Computed values

With AM05, we obtain for the vanadium chromium nitride VCr₂N₃ (R32, #155) (at the lattice parameters of VW₂N₃) a density of states within about 0.2 eV of the Fermi level of 0.599 states/eV per atom, a spin polarisation near the Fermi level of 36.84 % and a largest spin moment on one atom of 0.795 μB.
With PBE+D3(BJ), we obtain for In2SbBi (P4mm) (+2.4% biaxial strain in the (110) plane, other dimensions held) (remark: doubtful) a density of states within about 0.2 eV of the Fermi level of 0.332 states/eV per atom and an energy relative to the unstrained cell of 9.063 meV/atom.
With SCAN, we obtain for the copper phosphide Cu₃P (P3̄m1, #164) a density of states within about 0.2 eV of the Fermi level of 0.236 states/eV per atom.
With revPBE, we obtain for B2 AlPd (Pm3̄m, #221) (under 10 GPa pressure) a density of states within about 0.2 eV of the Fermi level of 0.311 states/eV per atom and a mean Fermi velocity of 9.983 10⁵ m/s.
Calculations on intermetallic Ni₃Cu (Cmmm, #65) with DFT-LDA yield a density of states within about 0.2 eV of the Fermi level of 1.393 states/eV per atom, a mean Fermi velocity of 2.511 10⁵ m/s, a spin polarisation near the Fermi level of -49.52 % and a largest spin moment on one atom of 0.465 μB.
With r2SCAN+rVV10, we obtain for the niobium telluride NbTe₂ (R3m, #160) (at the lattice parameters of MoTe₂) a density of states within about 0.2 eV of the Fermi level of 0.977 states/eV per atom and a mean Fermi velocity of 2.341 10⁵ m/s.
With PBE+D3(BJ), we obtain for the copper tin zinc oxide CuSn₂ZnO₄ (I4mm, #107) a density of states within about 0.2 eV of the Fermi level of 0.216 states/eV per atom.
Calculations on a sheet of ordered Hf₀.₅Ti₀.₅SeTe with DFT (PBE) yield a density of states within about 0.2 eV of the Fermi level of 0.305 states/eV per atom.
With DFT-LDA, we obtain for the vanadium niobium selenide VNbSe₄ (P6̄m2, #187) a density of states within about 0.2 eV of the Fermi level of 0.825 states/eV per atom, a spin polarisation near the Fermi level of -15.47 % and a largest spin moment on one atom of 0.572 μB.
With DFT (PBEsol), we obtain for intermetallic HfZrNiAl (F4̄3m, #216) a density of states within about 0.2 eV of the Fermi level of 1.677 states/eV per atom and a mean Fermi velocity of 2.065 10⁵ m/s.
With DFT (PBE), we obtain for the hafnium nitride HfN (P6₃/mmc, #194) (remark: doubtful: the k-mesh, or the interpolation on it, may be too coarse) a density of states within about 0.2 eV of the Fermi level of 0.258 states/eV per atom and a mean Fermi velocity of 5.227 10⁵ m/s.
Calculations on Mo₃S₄Se₂ (P3m1, #156) with SCAN yield a density of states within about 0.2 eV of the Fermi level of 0.364 states/eV per atom.